Compound; System; Method; Remark; Solute-induced increase in specific grain boundary resistance [fΩ m²]; Area-specific resistance [fΩ m²]; Mean electron reflectance [%]; Ballistic Landauer conductance per unit area [×10¹⁵ S/m²]
C at the grain boundary of a Σ13 (431)[1̄11] symmetric tilt bicrystal of bcc Mo; interstitial site, solute coverage 3.95 atoms/nm²; r²SCAN + Landauer transport; "this method missed its lab check on pure metals' clean boundaries; the solute changed the boundary's structure; may not be converged"; 0.042; 0.853; 50.2; 0.5884
fcc Cu Σ11 (113)[11̄0] symmetric tilt GB with Cl at the boundary; replacing Cu, 3.14 solute atoms per nm²; r²SCAN + Landauer transport; "this method missed its lab check on pure metals' clean boundaries; may not be converged"; 0.45; 0.515; 36.9; 0.7153
H impurity at the hcp Ru (202̄1)[12̄10] symmetric tilt GB; interstitial site, solute coverage 4.18 atoms/nm²; LAK + Landauer transport; "the same calculation in r2SCAN missed its lab check on pure metals' clean boundaries; may not be converged"; 0.019; 0.486; 42.2; 0.8699